crystal & space group & system & method & computed VBM–CBM gap [eV] \\
\hline
InGa3AsSb3 & Cm, monoclinic & pressurized to 3 GPa & HISS+SOC & 0.00 \\
Sr5SSe4 & I4/mmm, tetragonal & pressurized to 1 GPa & DD-r2SCANH & 3.83 \\